DFT results

Within DFT (PBE), TaV4WC6 [P-6] (+0.8% biaxial strain in the (0001) plane) is found to have a near-Fermi-level density of states (DOS, window half-width ≈ 0.4 eV) of 0.863 states/eV per atom.
Within DFT (PBEsol), monoclinic C$_3$Si$_3$Ta$_5$Ti [Cm, no. 8] ((001) biaxial strain, ε$_∥$ = -2.25%, ε$_⊥$ = 0) is found to have a near-Fermi-level density of states (DOS, window half-width ≈ 0.4 eV) of 0.405 states/eV per atom, an E(ε) − E(0) of 21.57 meV atom⁻¹ and an average in-plane stress (tensile positive) of -12.00 GPa.
SnSi5C3Ge3 [P3m1] (-1% uniaxial strain along [0001]) was studied in GFN1-xTB (tight binding), where its near-Fermi-level density of states (DOS, window half-width ≈ 0.4 eV) equals 0.090 states/eV per atom, its E(ε) − E(0) equals 0.969 meV atom⁻¹ and its σ$_{uniaxial}$ (tensile > 0) equals -1.833 GPa.
Hf5Zr2C7 [I4/mmm] (-2% biaxial strain in the (001) plane) was studied in DFT (PBEsol), where its near-Fermi-level density of states (DOS, window half-width ≈ 0.4 eV) equals 0.150 states/eV per atom, its E(ε) − E(0) equals 19.97 meV atom⁻¹ and its average in-plane stress (tensile positive) equals -13.43 GPa.
Within DFT (PBE), trigonal Ba$_2$Fe$_3$LaO$_9$ [P$\bar{3}$m1, no. 164] is found to have a near-Fermi-level density of states (DOS, window half-width ≈ 0.4 eV) of 0.292 states/eV per atom, a degree of spin polarisation around E$_F$ of -39.73 % and a largest atomic spin magnetic moment of 2.833 μB.
trigonal SSe$_2$TeZr$_2$ [P3m1, no. 156] (constrained to the Mo$_2$SSe$_2$Te lattice) was studied in DFT-LDA (remark: doubtful), where its near-Fermi-level density of states (DOS, window half-width ≈ 0.4 eV) equals 0.661 states/eV per atom.
Within PBE+U, hexagonal O$_2$TiZr [P$\bar{6}$, no. 174] is found to have a near-Fermi-level density of states (DOS, window half-width ≈ 0.4 eV) of 0.146 states/eV per atom.
Within DFT-LDA, hexagonal AlB$_2$P$_3$ [P$\bar{6}$m2, no. 187] is found to have a near-Fermi-level density of states (DOS, window half-width ≈ 0.4 eV) of 0.241 states/eV per atom.